Simulation summary

We ran r²SCAN+U+rVV10 on VBa2CsCl8 in P2/m and found that its nearest neighbours (V–Cl) is 2.37 Å, its nearest neighbours (Ba–Cl) is 2.93 Å and its nearest neighbours (Cs–Cl) is 3.63 Å.

We ran r²SCAN+rVV10 on PuPbCs2Se4 in P2/m and found that its nearest neighbours (Pu–Se) is 2.81 Å, its nearest neighbours (Pb–Se) is 3.06 Å and its nearest neighbours (Cs–Se) is 3.51 Å.

When Zn6Zr6N in Fd-3m is calculated with DFT (r2SCAN), the nearest neighbours (Zr–N) is 2.29 Å and the nearest neighbours (Zn–Zn) is 2.58 Å.

We ran r²SCAN+rVV10 on ScCa4Se5 in I4/mmm and found that its nearest neighbours (Sc–Se) is 2.77 Å and its nearest neighbours (Ca–Se) is 2.85 Å.

We ran DFT (r2SCAN) on RhNi8La3 in R-3m and found that its nearest neighbours (Ni–Ni) is 2.43 Å, its nearest neighbours (Ni–Rh) is 2.70 Å and its nearest neighbours (La–Ni) is 2.90 Å.

When Zn2PtNi in Fm-3m is calculated with DFT (r2SCAN), the nearest neighbours (Ni–Zn) is 2.57 Å and the nearest neighbours (Pt–Zn) is 2.57 Å.

When Li9Fe3O2F14 in P-1 is calculated with r²SCAN+U, the nearest neighbours (Li–F) is 1.87 Å, the nearest neighbours (Fe–O) is 1.88 Å and the nearest neighbours (Fe–F) is 1.93 Å.

We ran r²SCAN+rVV10 on Al2(SeO3)3·6H2O in P-62c and found that its nearest neighbours (H–O) is 0.99 Å, its nearest neighbours (Se–O) is 1.67 Å and its nearest neighbours (Al–O) is 1.89 Å.

We ran DFT (r2SCAN) on AgSc3C in I4/mcm and found that its nearest neighbours (Sc–C) is 2.28 Å and its nearest neighbours (Sc–Ag) is 2.91 Å.

When PuCs2I5Cl in Cm is calculated with r²SCAN+U, the nearest neighbours (Pu–Cl) is 2.58 Å, the nearest neighbours (Pu–I) is 3.00 Å, the nearest neighbours (Cs–Cl) is 3.63 Å and the nearest neighbours (Cs–I) is 3.92 Å.

We ran DFT (r2SCAN) on Sc2TlKS4 in P-6m2 and found that its nearest neighbours (Sc–S) is 2.61 Å, its nearest neighbours (K–S) is 3.14 Å and its nearest neighbours (Tl–S) is 3.20 Å.

We ran r²SCAN+rVV10 on LiTlSn2I6 in R3 and found that its nearest neighbours (Li–I) is 2.99 Å, its nearest neighbours (Sn–I) is 3.05 Å and its nearest neighbours (Tl–I) is 3.38 Å.

When SiH4Se in Amm2 is calculated with r²SCAN+rVV10, the nearest neighbours (H–H) is 0.75 Å, the nearest neighbours (Si–H) is 1.48 Å and the nearest neighbours (Si–Se) is 2.28 Å.

When SrAs2 in Pnma is calculated with r²SCAN+rVV10, the nearest neighbours (As–As) is 2.52 Å and the nearest neighbours (Sr–As) is 3.21 Å.

We ran DFT (r2SCAN) on K5AlGe8 in R-3m and found that its nearest neighbours (Ge–Ge) is 2.50 Å, its nearest neighbours (Al–Ge) is 2.64 Å, its nearest neighbours (K–Ge) is 3.28 Å and its nearest neighbours (K–K) is 3.33 Å.

When Cu2YCa in Amm2 is calculated with DFT (r2SCAN), the nearest neighbours (Cu–Cu) is 2.56 Å, the nearest neighbours (Y–Cu) is 2.89 Å and the nearest neighbours (Ca–Cu) is 2.98 Å.

We ran DFT (r2SCAN) on GaCaO2Br in C2/m and found that its nearest neighbours (Ga–O) is 1.87 Å, its nearest neighbours (Ca–O) is 2.29 Å and its nearest neighbours (Ca–Br) is 2.99 Å.

We ran DFT (r2SCAN) on SrGeF6 in Fm-3m and found that its nearest neighbours (Ge–F) is 1.80 Å and its nearest neighbours (Sr–F) is 2.41 Å.

We ran DFT (r2SCAN) on MgCa5 in C2/m and found that its nearest neighbours (Ca–Mg) is 3.40 Å and its nearest neighbours (Ca–Ca) is 3.74 Å.

When LaB4 in P4/mbm is calculated with DFT (r2SCAN), the nearest neighbours (B–B) is 1.73 Å and the nearest neighbours (La–B) is 2.81 Å.

When CuCoCrO4 in P4122 is calculated with r²SCAN+U, the nearest neighbours (Co–O) is 1.95 Å, the nearest neighbours (Cr–O) is 1.96 Å and the nearest neighbours (Cu–O) is 2.00 Å.

When Ca2Mg2Ni15 in R-3m is calculated with DFT (r2SCAN), the nearest neighbours (Ni–Ni) is 2.38 Å, the nearest neighbours (Mg–Ni) is 2.53 Å and the nearest neighbours (Ca–Ni) is 2.92 Å.

When BiSnLa4Te2 in P2/m is calculated with r²SCAN+rVV10, the nearest neighbours (La–Sn) is 3.21 Å, the nearest neighbours (La–Bi) is 3.26 Å and the nearest neighbours (La–Te) is 3.28 Å.

When Au6Ge2Bi in C2/m is calculated with DFT (r2SCAN), the nearest neighbours (Au–Ge) is 2.58 Å and the nearest neighbours (Au–Bi) is 2.96 Å.

We ran r²SCAN+rVV10 on C34H26 in P-1 and found that its nearest neighbours (C–H) is 1.08 Å and its nearest neighbours (C–C) is 1.35 Å.

We ran DFT (r2SCAN) on Zr5Si2P2 in Cmce and found that its nearest neighbours (Si–Si) is 2.48 Å and its nearest neighbours (Zr–P) is 2.69 Å.

We ran r²SCAN+rVV10 on Tl2PbGeCl6 in C2/m and found that its nearest neighbours (Ge–Cl) is 2.63 Å, its nearest neighbours (Pb–Cl) is 2.84 Å and its nearest neighbours (Tl–Cl) is 3.20 Å.

When Zn5Au6 in Immm is calculated with DFT (r2SCAN), the nearest neighbours (Au–Zn) is 2.62 Å.

We ran DFT (r2SCAN) on In2Rh4SrGe4 in I-42m and found that its nearest neighbours (Rh–Ge) is 2.38 Å, its nearest neighbours (Rh–In) is 2.76 Å and its nearest neighbours (Sr–Ge) is 3.23 Å.

We ran r²SCAN+U+rVV10 on MnCuRbBr6 in C2 and found that its nearest neighbours (Cu–Br) is 2.40 Å, its nearest neighbours (Mn–Br) is 2.45 Å and its nearest neighbours (Rb–Br) is 3.33 Å.

We ran DFT (r2SCAN) on Hg4SrF12 in Im-3 and found that its nearest neighbours (Hg–F) is 2.21 Å and its nearest neighbours (Sr–F) is 2.72 Å.

When Cu10Sb3 in P63/m is calculated with DFT (r2SCAN), the nearest neighbours (Cu–Cu) is 2.55 Å and the nearest neighbours (Cu–Sb) is 2.69 Å.